Calculated properties

Crystal & Symmetry & Theory & HSE06 spin splitting at the conduction band minimum [meV] & Energy gap E$_{g}$ from the HSE06 hybrid functional with spin–orbit interaction [eV] & HSE06 spin splitting at the valence band maximum [meV] & Valley splitting at the valence band maximum (HSE06) [meV] \\
\hline
Ga$_{16}$W$_{2}$O$_{24}$Se$_{3}$S & Pm & HSE06 with spin-orbit coupling & 196 & 1.79 & 522 & 522 \\